According to r²SCAN+rVV10, the ligand transfer F* + HBr → Br* + HF, which hands Br to the added Zr atom (originally bonded to 6 F) on β-ZrF4(100) with one added ZrF4 unit (1.54 nm² cell) has a QTAIM charge of the reacting Zr atom in the transition state of 2.83 e, a QTAIM charge of the reacting F atom in the transition state of -0.69 e, a QTAIM charge of the reacting H atom in the transition state of 0.45 e and a QTAIM charge of the reacting Br atom in the transition state of -0.39 e.
At the r²SCAN+rVV10 level, the reaction O-Zr(NEt2)3* + H2O → O-Zr(NEt2)2(OH)* + HNEt2 (co-reactant's ligand exchange; following O-H* + Zr(NEt2)4 → O-Zr(NEt2)3* + HNEt2; the grafted Zr is bonded to two O of the surface) on hydroxylated monoclinic ZrO₂(-111) surface bearing 4.5 bridging OH per nm² (A_cell = 1.33 nm²) (remark: charges from the smooth valence density) shows a Bader atomic charge on the reacting Zr centre at the saddle point of 2.49 e, a Bader atomic charge on the reacting N centre at the saddle point of -1.28 e, a Bader atomic charge on the reacting O centre at the saddle point of -1.28 e and a Bader atomic charge on the reacting H centre at the saddle point of 0.57 e.